Simulation summary

1. bixbyite In2O3 [Ia-3], Mg on In's site next to N on O's site, in its lowest form at each charge: r2SCAN (remark: the pair may not be bound; not checked against measurements) relaxation volume (charge -1, Fermi level at the valence band top) -1.3 Å³, relaxation volume (charge -1, Fermi level at the conduction band bottom) -6.7 Å³
2. iodine-doped P6₃mc ZnO with 1.39% substitution on the oxygen sublattice (5.9×10²⁰ dopant atoms/cm³), neutral dopants in a periodic supercell, undoped r2SCAN lattice parameters, without SOC: TASK on r²SCAN geometries (remark: not checked against measurements) shift of the valence band edge on doping (aligned at the host's cores) 0.008 eV, spectral weight kept by the valence band edge 95 %, share of the valence band edge on I 0.4 %, shift of the conduction band edge on doping (aligned at the host's cores) -0.014 eV, spectral weight kept by the conduction band edge 97 %, share of the conduction band edge on I 0.7 %
3. F diffusion along the Σ11 (332)[1-10] symmetric tilt grain boundary in bcc W: r2SCAN (remark: this method missed its lab check) activation energy including any defect formation (along [1-10]) 2.48 eV, activation energy including any defect formation (along [11-3]) 1.06 eV, activation energy in the easiest direction minus the bulk's 0.11 eV, activation energy in the easiest direction minus the bulk's, plus the segregation energy -2.98 eV
4. S-decorated O vacancy near the interface of amorphous Al2O3 on amorphous InGaZnO4, 0.4 Å from interface 2 on the amorphous Al2O3 side: HISS (remark: one site in one model; the defect moves or rebonds away from this site; includes a wider rearrangement of the stack; an unsure charge correction; its depth differs with its charge; the same calculation in HSE06 missed its lab check) transition level above valence band of amorphous InGaZnO4 (+6/+2) 2.07 eV